Computed values

formula & symmetry & system & method & result \\
\hline
Ia-3 Dy2O3(110) on Ia-3 In2O3(110) & - & - & r2SCAN+rVV10 & work of separation 3.11 J/m²; shortest distance across 2.18 Å; interface dipole -1.60 eV \\
monolayer PtTe2 on Nb2CS2 & - & - & r2SCAN+rVV10 & unrelaxed work of separation 0.345 J/m²; spacing 3.28 Å; work function of the contact 5.82 eV; change of vacuum level on adding the sheet -0.916 eV \\
Sc3Ga4 & Immm & (010) surface & DFT-r2SCAN & work function 4.09 eV \\
V$_{3}$Sb (100) grown on Au (110), lattice match 4 & - & - & r2SCAN+rVV10 & work of separation 3.16 J/m²; shortest distance across 2.57 Å; contact potential -1.36 eV \\